{"formula": "Co4Ni", "sg": "Immm", "xc": "DFT-LDA", "remark": "doubtful: it includes the strain energy of another functional's geometry", "energy of formation [eV/atom]": 0.05}
{"formula": "Y6NbO12", "sg": "R-3, rhombohedral", "xc": "r²SCAN", "lattice constant a [Å]": 9.785, "lattice constant c [Å]": 9.305, "density [g/cm³]": 5.283, "mean distance to the nearest neighbour [Å]": 2.129}
{"formula": "Sr2CdO3", "sg": "Imm2", "case": "+2.4% biaxial strain in the (001) plane, other dimensions held", "xc": "SevenNet-l3i5 (machine-learned potential)", "remark": "without LO-TO splitting", "top optical phonon [cm-1]": 405}
{"formula": "strontium metaniobate", "sg": "C2/m, monoclinic", "xc": "AM05", "remark": "doubtful: it includes the strain energy of another functional's geometry", "energy of formation [eV/atom]": -2.93}
{"formula": "Zn2CdHgS3Se", "sg": "Amm2, orthorhombic", "case": "+2.25% biaxial strain in the (100) plane", "xc": "Stillinger-Weber (force field)", "volume [Å³/atom]": 23.7}
{"formula": "Cu2TeBr6", "sg": "R-3", "case": "-2.4% uniaxial strain along [1-100]", "xc": "rev-vdW-DF2", "volume [Å³/atom]": 28.3}
{"formula": "Y2InTaO7", "sg": "Ama2", "xc": "GGA-PBEsol", "energy of formation [eV/atom]": -2.99}
{"formula": "NbPt3", "sg": "Pm-3m, cubic", "xc": "r²SCAN", "bulk modulus [GPa]": 271}
{"formula": "Cd4Se2STe", "sg": "Pm", "xc": "Stillinger-Weber (force field)", "lowest optical phonon at the zone centre (negative if imaginary) [cm⁻¹]": 67.51}
{"formula": "Mg2Ru2O8ClF", "sg": "Cm", "xc": "rev-vdW-DF2", "density of states within about 0.4 eV of the Fermi level [states/eV per atom]": 0.501, "spin polarisation near the Fermi level [%]": 38.53, "largest spin moment on one atom [μB]": 0.492}
{"formula": "Ti4InGa", "sg": "C2/m", "xc": "GGA-PBEsol", "bulk modulus [GPa]": 121}
{"formula": "ScZrN", "sg": "P-6m2, hexagonal", "case": "+0.75% biaxial strain in the (11-20) plane", "xc": "r2SCAN+SOC", "density of states within about 0.2 eV of the Fermi level [states/eV per atom]": 0.337, "energy relative to the unstrained cell [meV/atom]": 1.508, "mean in-plane stress, positive in tension [GPa]": 2.005}
{"formula": "strontium dioxide", "sg": "Immm, orthorhombic", "case": "+2% uniaxial strain along [100], other dimensions held", "xc": "DD-r2SCANH", "computed band gap [eV]": 5.98}
{"formula": "KRbAl2O4", "sg": "I-4, tetragonal", "xc": "r²SCAN", "mean electron mass [m_e]": 0.41}
{"formula": "ScSi2TaO8", "sg": "I-4m2, tetragonal", "xc": "GGA-PBEsol", "elastic Debye temperature [K]": 682.9}
{"formula": "Cu2GaScTe4", "sg": "I-4, tetragonal", "xc": "HSE", "mean electron mass [m_e]": 0.51}
{"formula": "Cu2InBSe4", "sg": "I-4, tetragonal", "xc": "SG4", "remark": "doubtful", "mean electronic relative permittivity": 11.38, "long-wavelength refractive index (mean over directions)": 3.373}
{"formula": "InGaO3", "sg": "Pcca, orthorhombic", "xc": "N12-SX", "computed smallest direct gap [eV]": 3.362, "experiment": "InGaO3 (β-Ga2O3 type, C2/m): band gap = 3.3 eV (approximate)"}
{"formula": "Ba2AuO2Br", "sg": "R-3m", "xc": "r2SCAN+D3(BJ)-ATM", "volume [Å³/atom]": 26.8}
{"formula": "LiAuCl2", "sg": "I-42d, tetragonal", "xc": "r²SCAN", "mean electron mass [m_e]": 0.43}
{"formula": "SrNiCuGa", "sg": "R3m, rhombohedral", "xc": "PET-OMat-S (machine-learned potential)", "bulk modulus [GPa]": 59}
{"formula": "Mg3Sr", "sg": "Fm-3m, cubic", "xc": "r²SCAN", "volume [Å³/atom]": 28.2}
{"formula": "MgSc2In", "sg": "Fm-3m, cubic", "xc": "r²SCAN", "bulk modulus [GPa]": 65}
{"formula": "YPt3B2", "sg": "P6/mmm", "xc": "r2SCAN+SOC", "energy of formation [eV/atom]": -0.60}